With r2SCANh, we obtain for tetragonal Hg2 Mg2 Se3 Te1 in No. 115 (-0.8% biaxial strain in the (100) plane) a theoretical direct band gap of 1.066 eV.

Calculations on Lu3GeS2 in P-3m1 with PET-OMAD-S (machine-learned potential) yield a lowest optical phonon frequency at Γ (imaginary shown as negative) of 65.44 1/cm.